Computed values

Calculations on Ti2VCr2N5 (titanium vanadium chromium nitride) (R3m) with SevenNet-l3i5 (machine-learned potential) yield a cell volume per atom of 9.2 Å³ per atom.

Calculations on intermetallic LaY3Zn3Ga (R-3m) (R-3m-ordered, unlike-pair fraction 25%) with r2SCAN yield a ρ_calc of 5.878 g/cm3, a ⟨d_NN⟩ of 3.061 Å, a length of lattice vector a of 5.108 Å and a c-axis length of 50.36 Å.

With r2SCAN, we obtain for Ce2CuO4 (cerium copper oxide) (I4/mmm) (remark: doubtful: it includes the strain energy of another functional's geometry) a heat of formation of -3.01 eV/atom.

With PBEsol+DMFT, we obtain for K2FeF5 (potassium iron fluoride) (P4/mmm) a maximum long-time d-shell magnetic moment in the paramagnetic phase of 4.789 μ_B and a max. d-shell μ_inst of 4.809 μ_B.

Calculations on intermetallic TaTiCo2 (P4/mmm) (-4.5% [001] uniaxial strain) with r2SCAN yield a length of lattice vector a of 4.433 Å, a c-axis length of 2.706 Å, a ρ_calc of 10.83 g/cm3, a ⟨d_NN⟩ of 2.597 Å, a distance from tantalum to the closest atom in its first coordination shell of 2.597 Å and a distance from tantalum to the furthest atom in its first coordination sphere of 3.134 Å.

With vdW-DF-C09, we obtain for CSe2 (Pa-3) (remark: doubtful: it includes the strain energy of another functional's geometry) a total energy with respect to the R-3c structure of 611.0 meV atom⁻¹.

With PBEsol, we obtain for Hf6VSb2 (hafnium vanadium antimonide) (P-62m) (pressurized to 1.5 GPa) a N(E) within ~0.2 eV of E_F of 0.752 states/eV per atom.

With r²SCAN+D3(BJ), we obtain for SiBiTe3 (R-3) an electron band mass of 0.15 m_e.

Calculations on Ca2Ru3O8 (calcium ruthenium oxide) (C2/m) with HSEsol (remark: doubtful: the cell isn't fully relaxed) yield a largest single-site spin moment (m_max) of 1.299 μ_B.

Calculations on CdAs2 (cadmium arsenide) (I4122) (biaxially strained by +1% in the (110) plane) with r2SCAN yield an optical transition energy (median) of 3.282 eV, a strain energy E_s of 1.415 meV atom⁻¹ and a mean in-plane stress σ_∥ (positive = tensile) of 1.019 GPa.

With LDA, we obtain for Hf3PtSe7Te (P3m1) (remark: doubtful: it includes the strain energy of another functional's geometry) a heat of formation of -1.06 eV/atom.

Calculations on BaCoC2O6 (R-3m) (FM) with r²SCAN+rVV10 yield a N(E) within ~0.4 eV of E_F of 0.268 states/eV per atom, a DOS spin polarization near E_F of -100 % and a largest single-site spin moment (m_max) of 2.641 μ_B.

With SevenNet-l3i5 (machine-learned potential), we obtain for Ca3Ta2O3Te4 (P63) a heat of formation of -1.71 eV/atom.

With PBEsol, we obtain for GdTiO3 (gadolinium titanium oxide) (P63/mmc) a N(E) within ~0.2 eV of E_F of 0.757 states/eV per atom, a DOS spin polarization near E_F of -62.13 % and a largest single-site spin moment (m_max) of 6.718 μ_B.

With LDA, we obtain for B20 CoSi (P213) a heat of formation of -0.76 eV/atom. Experimentally, CoSi (P213) has a formation enthalpy of -24 kcal/mol (FeSi type).

With HSE06, we obtain for intermetallic Nb4Co3Ni3Ga2 (Pm) a cell volume per atom of 13.0 Å³ per atom.

With SevenNet-l3i5 (machine-learned potential), we obtain for AuScTe2 (gold scandium telluride) (I-42d) a cell volume per atom of 34.1 Å³ per atom.

With PBEsol, we obtain for intermetallic RuCu3Al6 (P3m1) a heat of formation of -0.33 eV/atom.

With PBEsol, we obtain for Sr2NiAg (P63/mmc) (remark: without LO-TO splitting) a highest optical phonon frequency at Γ of 201 cm-1.

Calculations on intermetallic IrCuAl6 (P-6m2) with PBEsol yield a N(E) within ~0.2 eV of E_F of 0.332 states/eV per atom.

With r2SCAN, we obtain for RbLiHgTe2 (rubidium lithium mercury telluride) (I-4m2) a direction-averaged hole mass m_h (harmonic mean) of 0.296 m_e, a polycrystalline shear modulus in the Voigt-Reuss-Hill approximation of 9.88 GPa, an E_VRH of 25.49 GPa, a single-crystal elastic constant C11 of 46.51 GPa and a single-crystal elastic constant C12 of 6.09 GPa.

Calculations on RhPtCuAl3 (Pmm2) with BEEF-vdW yield a heat of formation of -0.25 eV/atom.

Calculations on intermetallic NbFe2Co8 (C2/m) (+5.4% shear, axes [010] and [100]) with PBEsol+DMFT yield a maximum long-time d-shell magnetic moment in the paramagnetic phase of 1.633 μ_B, a max. d-shell μ_inst of 2.296 μ_B and a quasiparticle mass enhancement of 2.317.

With r²SCAN+D3(BJ)-ATM, we obtain for VPd5Si (vanadium palladium silicide) (P4/mmm) (at the lattice parameters of TiPd5Si) a N(E) within ~0.2 eV of E_F of 0.322 states/eV per atom, a DOS spin polarization near E_F of 55.78 % and a largest single-site spin moment (m_max) of 1.753 μ_B.